According to DFT-r2SCAN, La2Pd3Au4 (Fmmm) has a net magnetic moment of 0.00 μB per atom.
At the DFT-r2SCAN level, LuTa3O9 (Pnma, orthorhombic) shows a density of 9.61 g/cm³, an energy above competing phases of 21 meV/atom and a cohesive energy of 7.41 eV/atom.